- ordered NbAs₀.₅P₀.₅(010) (Imm2, No. 44), 6.8 Å film: LDA work function φ 4.85 eV
- Pt2Ga3, (0001) film, about 10 Å thick: PBEsol work function φ 4.30 eV